Simulation summary

At the r²SCAN + Landauer transport level, the fcc Cu Σ3(111)[1-10] symmetric tilt GB (coherent twin) with N solute (interstitial solute, 1.51×10¹⁴ atoms/cm²) (remark: this method missed its lab check on pure metals' clean boundaries; may not be converged) shows a ΔγGB (specific resistance change from the clean GB) of 0.237 fΩ m², an areal resistance of 0.262 fΩ m², a mean reflection coefficient for electrons of 22.6 % and a G/A (Landauer) of 0.8626 ×10¹⁵ S/m². According to PBEsol + Landauer transport, B at the (21-31) twin boundary in hcp Ru (interstitial, 1.07 solute atoms per nm²) (remark: the same calculation in r2SCAN missed its lab check on pure metals' clean boundaries; may not be converged) has a ΔγGB (specific resistance change from the clean GB) of -0.014 fΩ m², an areal resistance of 0.753 fΩ m², a mean reflection coefficient for electrons of 53.2 % and a G/A (Landauer) of 0.7068 ×10¹⁵ S/m². According to r²SCAN + Landauer transport, sulfur at a Σ13 (510)[001] symmetrical tilt grain boundary in body-centered cubic molybdenum (interstitial solute, 3.95×10¹⁴ atoms/cm²) (remark: this method missed its lab check on pure metals' clean boundaries; may not be converged) has a ΔγGB (specific resistance change from the clean GB) of 0.403 fΩ m², an areal resistance of 0.991 fΩ m², a mean reflection coefficient for electrons of 55.0 % and a G/A (Landauer) of 0.5555 ×10¹⁵ S/m². At the PBEsol + Landauer transport level, the fcc Rh Σ3(111)[1-10] symmetric tilt GB (coherent twin) with O solute (interstitial solute, 3.2×10¹⁴ atoms/cm²) (remark: the same calculation in r2SCAN missed its lab check on pure metals' clean boundaries; the solute hardly binds there; the solute's site lies off the boundary plane; may not be converged) shows a ΔγGB (specific resistance change from the clean GB) of 0.203 fΩ m², an areal resistance of 0.281 fΩ m², a mean reflection coefficient for electrons of 38.3 % and a G/A (Landauer) of 1.359 ×10¹⁵ S/m². At the PBEsol + Landauer transport level, S substituting for Ni at the Σ3 (111)[1-10] symmetric tilt grain boundary in CsCl-type NiAl (7.04 solute atoms per nm²) (remark: the same calculation in r2SCAN missed its lab check on pure metals' clean boundaries; the solute changed the boundary's structure; the solute may have parted the grains; may not be converged) shows a ΔγGB (specific resistance change from the clean GB) of 3.98 fΩ m², an areal resistance of 4.66 fΩ m², a mean reflection coefficient for electrons of 83.4 % and a G/A (Landauer) of 0.1792 ×10¹⁵ S/m².